First-principles data

* Na5AuF4 [R-3m]: r2SCAN+rVV10 ΔE<sub>f</sub> -2.38 eV per atom